Calculated properties

AgKO2 [Pmmm, No. 47], point defect Vac_K^{0}, 32-atom cell
functional: r2SCAN
total magnetic moment per cell: 0.977 μB
largest on-site spin moment: 0.051 μB

TiZrTe4 [P2/m, No. 10], point defect Y_Zr, 1 in 4
functional: OFR2
density of electronic states g(E) within roughly 0.4 eV on either side of the Fermi level: 0.327 states/eV per atom

Sn5S6Se4 [C2/m, No. 12]
functional: r2SCAN+D3(BJ)-ATM
remark: doubtful: it includes the strain energy of another functional's geometry
E_f: -0.52 eV/atom

Sr2RhGa [R3m], (11-20) surface, 8.6 Å film
functional: HSE06
E_vac − EF: 2.82 eV

AgInP2Se6 [P-31c], sheet, 4 layers
functional: r2SCAN+D3(BJ)
electron effective mass: 0.19 m_e

cadmium telluride [P42/mnm, No. 136], (100) surface, 11.9 Å film
functional: PET-MAD-S 1.6 (machine-learned potential)
surface formation energy: 0.17 J m-2

Al2Mn2SiGe [Imma, No. 74]
functional: PET-OMat-S (machine-learned potential)
K0: 128 GPa

alpha-cristobalite beryllium fluoride
functional: r2SCAN
cell length a: 4.691 angstrom
c: 6.345 angstrom